{"formula": "zinc-blende GaP", "sg": "F-43m", "xc": "PBEsol", "calculated min. direct gap [eV]": 1.750, "expt.": "smallest direct gap = 2.78 eV (zincblende, 300 K, at zone centre)"}